Simulation summary

## Ag2HgSnS4 [Pc]
r2SCAN+rVV10 results
rigidity modulus: 12 GPa
Young's modulus of elasticity: 34 GPa

## Sc3Zr2In3 [P63/mcm, No. 193]
DFT-r2SCAN results
rigidity modulus: 40 GPa
Young's modulus of elasticity: 103 GPa